First-principles data

Calculations on c-C(CCH)CCHCHCH on CoAl(110) with mixed Al/Co termination with optB88-vdW//rev-vdW-DF2 (remark: the same calculation in rev-vdW-DF2 missed its lab check) yield a reaction energy of formation from gaseous CH₄ and gaseous H₂ of 7.84 eV. With r2SCAN+rVV10, we obtain for charge-compensated Al-doped tetragonal ZrO₂ (P42/nmc) with Al on 12.5% of cation sites and vacancies on 3.12% of O sites (stress-free, one quasi-random Zr28Al4O62 cell) (remark: the tetragonal cell is distorted, and is tetragonal only on average) an effective coordination number of Al of 4.3, a d_mean(Al), bond length of 1.826 Å, an effective coordination number of Zr of 6.6, a d_mean(Zr), bond length of 2.143 Å, an effective coordination number of O of 3.1 and a d_mean(O), bond length of 2.087 Å. With r2SCAN+rVV10//rev-vdW-DF2, we obtain for the reaction Ru(EtCp)2(g) + 1/3 Si3H8(g) → RuSi(s) + 2 cyclo[C(CHCH3)CHCHCHCH](g) + 7/3 H2(g) (remark: this method missed its lab check, putting depositions too far uphill) a reaction energy from total electronic energies of 1.27 eV, a free energy change of the reaction at 200 °C, 1 bar of each gas of -1.15 eV, a free energy change of the reaction at 300 °C, 1 bar of each gas of -1.58 eV and a free energy change of the reaction at 400 °C, 1 bar of each gas of -2.01 eV. With CCSD(T)//ωB97X-D3(BJ), we obtain for gaseous CoOBr2 (name: dibromooxocobalt) (remark: not checked against measurements; not a one-electron transition, so may not be a spectrum's first strong band) an anion vertical detachment energy of 5.15 eV. With r2SCAN-D4//ωB97X-D3(BJ), we obtain for the vapor-phase conversion of Ga(CH₃)₃ to Ga(N(CH₃)₂)(CH₃)₂ by ligand exchange with SiH₃N(CH₃)₂ (byproduct SiH₃CH₃) (remark: not checked against measurements) a ΔH‡(298 K) relative to separated reactants on the singlet surface of 41.2 kJ/mol. With r2SCAN+rVV10, we obtain for a 180° ferroelectric domain wall lying in the (213̄0) plane of wurtzite Al₀.₅₈₃Ga₀.₄₁₇N (an IDB* with a kink every 2½ cells, whose step moves those kinks, one random arrangement of 216 sites) an a_single-domain of 3.132 Å and a monodomain lattice parameter c of 5.066 Å. With RPBE at r2SCAN's lattice, we obtain for F on O's site next to interstitial H in beta-Ga2O3 (space group C2/m) (charge 0, at a 3-fold site of O, C1 symmetry) a defect bond length d_H-Ga (shortest) of 1.615 Å and a defect bond length d_F-Ga (shortest) of 1.970 Å. Calculations on a freestanding (101)-oriented Hf₀.₅Zr₀.₅O₂ thin film 8 cation layers thick, cut from the ferroelectric orthorhombic Pca2_1 phase (polar axis c, Hf and Zr in alternate planes, with 4 H2O taken up on each face per 37 Å² cell) with r2SCAN+rVV10 (remark: not checked against measurements; includes the effect of the field from its faces' net charge; it may have no barrier to the lower form; only metastable) yield a surface excess stress per side of the slab, parallel to the 5.04 Å cell axis (negative if compressive) of -1.32 N/m, a surface excess stress per side of the slab, at right angles to the 5.04 Å cell axis (negative if compressive) of -1.01 N/m and a magnitude of the excess shear stress per face along the 5.04 Å cell edge of 0.77 N/m. Calculations on O_i in the Ru(0001)/a-SiO₂/Ru(0001) stack with 1.1 excess O per nm² (5.8 Å from the electrode's outer plane at interface 1, in the amorphous SiO2, 10.5×10¹³ per cm²) with hybrid DFT (HSE06) (remark: one site in one model; includes a false magnetism of the electrode; far spins add noise; only one void was searched; not checked against measurements) yield an E^f at EF of the metal electrode, vs. O₂ molecules of 0.91 eV. With transition-state theory on rev-vdW-DF2//r2SCAN+rVV10, we obtain for the reaction [C8H17S]* + HfCl4 → Cl* + [C8H17S]HfCl3 at a full inhibitor layer of 1-octanethiol (bound by OctSH → C8H17S* + ½ H2; 6.1 per nm²), less one molecule per cell, on Cu (111), bare (1.48 nm² cell, gas at 10 Pa) (remark: not checked against measurements; from a constrained structure, not a true saddle; the products lie above the transition state; the top may be a constrained point on the way into the layer; with estimated vibrations) an Arrhenius Ea of the reaction from the adsorbed state at 250 °C of 1.61 eV, a common logarithm of the forward reaction rate coefficient (per second, from the adsorbed state) at 250 °C of -3.5 and a log10 of the reactive sticking probability at 250 °C of -16.1. With r2SCAN+rVV10, we obtain for the band of the Si-C stretch of CH3 bonded to Si (mixed with the wag of SiH2 bonded to C and Si; one mode per cell) at the reacting site before the step SiH2CH3* → SiH* + CH4(g) (at two bonded surface atoms (Si-SiH2CH3 and Si-H)) on otherwise hydrogen-covered silicon (110) face (1.3 nm² cell) a mean length of the bonds involved in the stretch of 1.875 Å, a Cartesian harmonic force constant k coupling the two atoms along their bond of 13.9 eV/Å² and a relative weight of the specified vibration in the band of 62 %. With RPBE//rev-vdW-DF2, we obtain for the reaction cyclo[CH(SiCl3)CHCHCHCH]* → cyclo[CH(SiCl2)CHCHCHCH]* + Cl* on Si-terminated C49-TiSi2(021) (axes a < c < b) (remark: not checked against measurements) a reaction energy with each species adsorbed separately of -0.49 eV. Calculations on an O atom (bonded to 1 In and 2 Ga; 2.62 Å from the defect) at interstitial H (charge +1; as a hydroxyl; nearest metals Ga at 2.4 Å, Zn at 2.5 Å, Ga at 2.5 Å, Ga at 2.8 Å and In at 2.9 Å) in amorphous indium gallium zinc oxide with an atomic ratio of In:Ga:Zn = 2:2:1 with LAK on r2SCAN geometries (remark: such values missed their lab check; a learned potential made the glass; includes a lasting rearrangement of the glass) yield a NQCC C_Q for ¹⁷O of 4.66 MHz. Calculations on Mg2Ir5SiB2 (space group P4/mbm) (r2SCAN structure) with LAK yield a (ρ₀λ)_a, constant mean free path of 35.7 ×10⁻¹⁶ Ω m², a c-axis ρ₀λ figure of merit in the constant-mean-free-path approximation of 16.7 ×10⁻¹⁶ Ω m² and a ρλ product (constant mean free path, from the direction-averaged conductivity) of 25.9 ×10⁻¹⁶ Ω m². With DFT (r2SCAN), we obtain for an O atom (bonded to 1 In, 1 Ga and 2 Zn; 2.75 Å from the defect) at interstitial H (charge -1; as H on metal; nearest metals Zn at 1.6 Å, Zn at 1.7 Å, In at 2.6 Å, Ga at 2.9 Å and Zn at 3.2 Å) in amorphous indium gallium zinc oxide with an atomic ratio of In:Ga:Zn = 2:1:1 (remark: such values missed their lab check; a learned potential made the glass; usually not the lowest form at this charge; includes a lasting rearrangement of the glass; the sign means little, as η is near 1) a NQCC C_Q for ¹⁷O of -1.87 MHz and an electric-field-gradient (EFG) asymmetry η of 0.94. With rev-vdW-DF2, we obtain for the reaction CH3CH2I* → CH2CH2I* + H* on Ru(0001) precovered with 1.9 (EtCp) per nm² (1.59 nm² cell) (remark: this method missed its lab check on clean surfaces' barriers; the saddle is mainly another motion than the bond's breaking; a reactant or product has no intact minimum; the clean surface's cell may differ in width; the clean surface's value is doubtful; further bonds break past the saddle) a transition-state energy relative to that on the clean surface, both referenced to the gas phase of 0.17 eV. Calculations on an inhibitor layer of butanethiol (bound by BuSH + OH* → C4H9S* + H2O) on a-Ta₂O₅ with an OH site density of 4.7 sites/nm² (1.27 nm² cell) with r2SCAN+rVV10 (remark: this method missed its lab check on layers' densities and losses; one patch of a glass that a learned potential made; the slab has a lower form) yield a ΔE_rxn per added molecule, 0 → 0.8 nm⁻² of -0.20 eV, a ΔE_rxn per added molecule, 0.8 → 1.6 nm⁻² of -0.08 eV and a ΔE_rxn per added molecule, 1.6 → 2.4 nm⁻² of 0.11 eV. With rev-vdW-DF2, we obtain for the (101̄2) surface plane of TaSi₂ (tantalum disilicide) (space group P6₄22) (outer planes as cut: TaSi/Si/Si/Si at depths of 0.0/0.4/0.8/0.9 Å) (remark: not checked against measurements) a vacuum work function of 4.55 eV. When TaSi2 (P6222) is measured, the work function is 4.71 eV (298 K). With r2SCAN+rVV10, we obtain for a short-circuited Cu(110)/Hf₀.₅Zr₀.₅O₂(001)/Cu(110) capacitor with a polar Pca2_1 film (8 cation planes thick, ordered alloy, fcc Cu strained to fit the film, abrupt single-domain model, polarization counted from cubic fluorite) (remark: this method missed its lab check; includes any change in the interface's bonding) a change in electron Schottky barrier height on polarization reversal (P away from minus toward the electrode) of -0.14 eV, an n-type Schottky barrier shift for P away from the electrode relative to P toward it, rescaled to a thick ferroelectric layer of -0.13 eV and an effective screening length of the metal–ferroelectric interface of -0.011 Å. Calculations on the aqueous cleavage of the Si-O bond of SiF2-O in the ring SiF2O(SiH2O)3 (a cluster model of SiO2) by acid hydrolysis with H3O⁺ (3 further explicit waters, etchant at 1 mol/L, associative path) with ωB97M-V/C-PCM//B3LYP-D4 (remark: this method missed its lab check; the change with temperature is unreliable; probably too high, as the hydronium must stay beside the bond) yield a common logarithm of the transition-state theory (TST) rate per bond per second in 1 molar etchant at 80 °C of -4.7 and a common logarithm of the transition-state theory (TST) rate per bond per second in 1 molar etchant at 160 °C of -3.6. Calculations on the aqueous cleavage of the Si-N bond of Si(OPO(OH)2)(OH)2-NHSiH3 (a cluster model of nitride in phosphoric acid) by water (helped by H3PO4) (3 further explicit waters, etchant at 1 mol/L, associative path) with r2SCAN-D4/SMD//B3LYP-D4 (remark: this method missed its lab check; ωB97M-V's Si-N barriers are far below those from measured etch rates) yield a Gibbs free energy barrier at 25 °C (largest rise from the reactants or any preceding minimum) of 21.7 kJ/mol and a common logarithm of the transition-state theory (TST) rate per bond per second in 1 molar etchant at 25 °C of 9.0. Calculations on the transition state of the gas-phase oxidative addition Ru(CO)3 + N2H4 → Ru(NH2)2(CO)3 (singlet path) with ωB97X-D3(BJ) (remark: spin-contaminated) yield an absolute value of the imaginary frequency of 1236 cm^-1, a sum of Hirshfeld atomic charges Σq over the fragment from reactant 1 of -0.09 e and a magnitude of the net spin population on the first reactant's atoms of 0.41. With RPBE//r2SCAN+rVV10, we obtain for the reaction NH3(g) → NH2* + H* (dissociative adsorption; NH2 goes to the Ga atom and H to the N atom) at two bonded surface atoms (bare Ga and bare N) on bare Al₀.₂₅Ga₀.₇₅N(101̄0) (1.29 nm² cell) (remark: not checked against measurements; one random arrangement of the alloy; the adsorbed state is at another site) an E_ads of the unreacted molecule (negative = bound) of -1.41 eV. Calculations on the etch step (*O)SiF3 + COF2(g) → *OCOF + SiF4(g) (COF2 breaking the last Si-O back bond; once the site has reacted with 1 HF) on F/SiO₂(0001) (α-quartz, F coverage 9.7 nm⁻²) (1.44 nm² cell) with RPBE//r2SCAN+rVV10 (remark: not checked against measurements) yield an adsorption energy ΔE_ads of the unreacted species (more negative = more strongly bound) of 0.11 eV, an E(separated products) − E(separated reactants) of -0.47 eV, a ΔE_rxn from isolated reactants to adsorbed products (before desorption) of -0.21 eV and a desorption energy E_des of the volatile product of -0.26 eV.